clean (111) surface of CuO, top Cu atom (originally bonded to 3 O) carrying 2 Cl and 2 NH3 (the surface has 2 H on its O atoms), 1.39 nm² cell
functional: r²SCAN+rVV10
remark: a state may be metastable; an electron also moves, which the equation doesn't show; another spin state is close in energy; r2SCAN+rVV10 distorts this crystal's cell
Bader charge of the Cu atom: 0.66 e
sum of the Bader charges of the ligands: -0.98 e
distance the Cu atom is displaced outwards: 2.96 Å
number of remaining Cu–surface bonds: 0

tetragonal perovskite barium metatitanate, Cu atom occupying a Ti lattice site
functional: DFT (r2SCAN)
remark: the perfect host is probably unstable at 0 K; this charge state isn't settled
QTAIM charge of the Cu atom with the defect in the +1 charge state: 1.49 e

ceria (ceric oxide), Cu atom occupying a Ce lattice site
functional: DFT (r2SCAN)
remark: this charge state isn't settled
QTAIM charge of the Cu atom with the defect in the +5 charge state: 1.35 e
QTAIM charge of the Cu atom with the defect in the +2 charge state: 1.33 e
QTAIM charge of the Cu atom with the defect in the -1 charge state: 1.29 e
QTAIM charge of the Cu atom with the defect in the -2 charge state: 1.16 e
QTAIM charge of the Cu atom with the defect in the -3 charge state: 0.97 e